{"compound": "monoclinic AgEu2Pd2", "space_group": "C2/c", "method": "MACE-MPA-0 (machine-learned potential)", "lowest zone-centre optic mode frequency (negative when imaginary) [cm^-1]": 56.10}
{"compound": "orthorhombic CoNi2PtSi4", "space_group": "Pmm2", "method": "PET-OMat-S (machine-learned potential)", "lowest zone-centre optic mode frequency (negative when imaginary) [cm^-1]": 96.29}
{"compound": "orthorhombic Nb3PdTa2", "space_group": "Cmmm", "method": "MACE-MPA-0 (machine-learned potential)", "lowest zone-centre optic mode frequency (negative when imaginary) [cm^-1]": 79.04}
{"compound": "cubic GaS8Sn4", "space_group": "F-43m", "method": "DFT (PBEsol)", "lowest zone-centre optic mode frequency (negative when imaginary) [cm^-1]": 44.70}
{"compound": "monoclinic BaSrTe4Tl4", "space_group": "P2/m", "method": "rVV10", "lowest zone-centre optic mode frequency (negative when imaginary) [cm^-1]": 29.97}
{"compound": "V2AlC", "space_group": "R-3m", "method": "PET-OMat-S (machine-learned potential)", "lowest zone-centre optic mode frequency (negative when imaginary) [cm^-1]": 172.1}
{"compound": "cubic calcium indate (CaIn2O4)", "space_group": "Fd-3m", "method": "MACE-MPA-0 (machine-learned potential)", "lowest zone-centre optic mode frequency (negative when imaginary) [cm^-1]": 85.65}
{"compound": "rhombohedral arsenic trichloride (AsCl3)", "space_group": "R-3", "method": "r2SCAN+D3(BJ)", "lowest zone-centre optic mode frequency (negative when imaginary) [cm^-1]": 38.68}